Calculations on Sc4SbTe4 (C2/m, monoclinic) (uniaxially strained by -3% along [001]) with HSE yield a DOS near EF (about ±0.2 eV) of 0.270 states/eV per atom, a strain energy of 5.065 meV atom⁻¹ and a σ_uniaxial (tensile > 0) of -1.980 GPa. Calculations on Sn4GeSe6 (C2/m, monoclinic) with r²SCAN yield a crystallographic density Dx of 5.779 g/cm^3, a mean NN distance of 2.827 Å, a unit cell dimension a of 7.160 Å, a b-axis length of 12.18 Å, a c lattice constant of 7.131 Å and an interaxial angle β in the conventional cell of 109.2 °. Calculations on ScAu5 (P-62m) with PET-OMat-S (machine-learned potential) yield an E_form of -0.42 eV/atom. With vdW-DF2, we obtain for Co2AlGe2 (P-3m1, trigonal) ((0001)-plane biaxial strain: -2%) a cell volume per atom of 14.6 Å3/atom. Calculations on CsRbOsO2F4 (Cm, monoclinic) ((001)-plane biaxial strain: +1.5%) with GGA-PBEsol yield a strain energy of 1.193 meV atom⁻¹ and a direction-averaged in-plane stress σip (positive for tension) of 0.711 GPa. Calculations on AlIn3O4 (Amm2) with HSE yield a crystallographic density Dx of 5.410 g/cm^3, a mean NN distance of 2.007 Å, a unit cell dimension a of 5.359 Å, a b-axis length of 5.353 Å, a c lattice constant of 9.319 Å and a mean separation ⟨d⟩ between indium and its 4 closest neighbors of 2.205 Å. Calculations on Zr2Cd (P63/mmc, hexagonal) with r²SCAN yield a crystallographic density Dx of 7.364 g/cm^3, a mean NN distance of 2.948 Å, a unit cell dimension a of 5.024 Å, a c lattice constant of 6.083 Å and an average distance from the Cd site to its 11 nearest neighbors of 3.131 Å. Calculations on ZnCdTe2 (P-4m2, tetragonal) (superlattice with a 3 + 3 repeat) with r²SCAN yield a cell volume per atom of 31.8 Å3/atom. With PET-OMAD-S (machine-learned potential), we obtain for GaAl4Sb2N3 (C2, monoclinic) an E_form of -0.50 eV/atom. Calculations on CoSn2 (I4/mcm, tetragonal) (uniaxially strained by +3% along [110]) with r²SCAN (remark: without LO-TO splitting) yield a highest phonon wavenumber at q = 0 (without LO–TO splitting) of 222 cm-1. With GGA-PBEsol, we obtain for Si3GeC6 (Cm, monoclinic) ((100)-plane biaxial strain: -1.5%) a theoretical bandgap energy of 0.44 eV. Calculations on ZrTiZnIn (P4mm, tetragonal) with HSE yield an E_form of -0.22 eV/atom.